Computed values

1. TbPdGa2 in Cmcm: DFT (r2SCAN) D(EF) 0.40 per eV per atom